Computed values

Cu(P(CH3)3)Cp adsorbed on Al-terminated θ-CuAl2(001) precovered with 3.3 (Cp) per nm², 1.83 nm² cell; RPBE//rev-vdW-DF2 (remark: the same calculation in rev-vdW-DF2 missed its lab check on clean surfaces; the search may have missed a lower arrangement of the layer; it binds differently on the clean surface); change in adsorption energy from the clean surface (positive if weaker) 0.96 eV
HCOOH adsorbed on Ir(111) precovered with 2.5 Me-amd per nm², 1.61 nm² cell, Me-amd: N,N'-dimethylacetamidinate; optB88-vdW//rev-vdW-DF2 (remark: the same calculation in rev-vdW-DF2 missed its lab check on clean surfaces; the clean surface's cell may differ in width; it binds differently on the clean surface); change in adsorption energy from the clean surface (positive if weaker) -0.21 eV
H2 adsorbed on Ru(0001) precovered with 1.9 Me-amd per nm², 1.59 nm² cell, Me-amd: N,N'-dimethylacetamidinate; optB88-vdW//rev-vdW-DF2 (remark: the same calculation in rev-vdW-DF2 missed its lab check on clean surfaces; it may split as it lands; the clean surface's cell may differ in width); change in adsorption energy from the clean surface (positive if weaker) 0.01 eV
adsorbed OOH on Rh(111) with preadsorbed PF3 at 3.0 per nm², cell cross-section 1.01 nm^2; rev-vdW-DF2 (remark: this method missed its lab check on clean surfaces; an adsorbed state may be short-lived; a bond is so stretched that an adsorbate may be little more than its pieces; includes a transfer of charge that depends on the cell, and is probably overstated); change in adsorption energy from the clean surface (positive if weaker) -0.03 eV
CH3CHOH adsorbed on Mo(110) precovered with 2.3 (EtCp) per nm², 1.75 nm² cell; rev-vdW-DF2 (remark: this method missed its lab check on clean surfaces; the clean surface's cell may differ in width); change in adsorption energy from the clean surface (positive if weaker) 0.34 eV
atomic H adsorbed on Al-terminated RuAl(100) precovered with 1.9 dmbd per nm², 1.61 nm² cell, dmbd: 2,3-dimethylbutadiene; r²SCAN+rVV10//rev-vdW-DF2 (remark: the same calculation in rev-vdW-DF2 missed its lab check on clean surfaces; the clean surface's cell may differ in width); change in adsorption energy from the clean surface (positive if weaker) -0.34 eV
SiH3SiHSiH3 adsorbed on the Ni/Si-terminated (111) surface of NiSi precovered with 1.9 Me-amd per nm², 1.54 nm² cell, Me-amd: N,N'-dimethylacetamidinate; optB88-vdW//rev-vdW-DF2 (remark: the same calculation in rev-vdW-DF2 missed its lab check on clean surfaces; the layer rearranges into a higher form than its reference, and a lower one may exist; the search may have missed a lower arrangement of the layer; the clean surface's cell may differ in width); change in adsorption energy from the clean surface (positive if weaker) 0.11 eV
Rh(CH2CHCH2)(CO)2* on Si-terminated RhSi(011) (MnP prototype, b < a < c) at a preadsorbed I coverage of 7.6 nm⁻², cell cross-section 1.58 nm^2; RPBE//rev-vdW-DF2 (remark: the same calculation in rev-vdW-DF2 missed its lab check on clean surfaces; an adsorbed state may be short-lived; it binds differently on the clean surface); change in adsorption energy from the clean surface (positive if weaker) 1.39 eV
MoCl4 adsorbed on Si-terminated Mo3Si(110) precovered with 8.9 Si per nm², 1.35 nm² cell; r²SCAN+rVV10//rev-vdW-DF2 (remark: the same calculation in rev-vdW-DF2 missed its lab check on clean surfaces; it may split as it lands); change in adsorption energy from the clean surface (positive if weaker) 0.71 eV
atomic I adsorbed on Si-terminated tetragonal MoSi2(112) precovered with 3.6 (Cp) per nm², cell cross-section 1.65 nm^2; RPBE//rev-vdW-DF2 (remark: the same calculation in rev-vdW-DF2 missed its lab check on clean surfaces; the search may have missed a lower arrangement of the layer; the clean surface's cell may differ in width); change in adsorption energy from the clean surface (positive if weaker) 1.08 eV
SiH3CH3 adsorbed on Si-terminated C54-TiSi2(111) precovered with 10.3 CH3 per nm², 1.36 nm² cell; rev-vdW-DF2 (remark: this method missed its lab check on clean surfaces; the surface itself rearranges; the layer rearranges into a lower form than its reference; the layer has a lower arrangement that the search missed; may include a further rebuilding of the surface; it binds differently on the clean surface); change in adsorption energy from the clean surface (positive if weaker) 0.18 eV
Co(tmeda)Cl2 adsorbed on Si-terminated CoSi2(111) precovered with 6.1 I per nm², 1.49 nm² cell, tmeda: tetramethylethylenediamine; rev-vdW-DF2 (remark: this method missed its lab check on clean surfaces; an adsorbed state may be short-lived; the clean surface was searched harder than the layer; it binds differently on the clean surface); change in adsorption energy from the clean surface (positive if weaker) 1.99 eV
AlH3(N(CH3)3) adsorbed on Al/Ni-terminated NiAl(110) precovered with 3.0 (EtCp) per nm², 1.64 nm² cell; r²SCAN+rVV10//rev-vdW-DF2 (remark: the same calculation in rev-vdW-DF2 missed its lab check on clean surfaces; the clean surface's cell may differ in width); change in adsorption energy from the clean surface (positive if weaker) 0.91 eV
Al(C2H5)3 adsorbed on Al-terminated Al3Ta(110) precovered with 7.2 Cl per nm², 1.4 nm² cell; rev-vdW-DF2 (remark: this method missed its lab check on clean surfaces; the surface itself rearranges; the layer rearranges into a lower form than its reference; an adsorbed state may be short-lived; it may split as it lands; may include a further rebuilding of the surface; it binds differently on the clean surface); change in adsorption energy from the clean surface (positive if weaker) 0.59 eV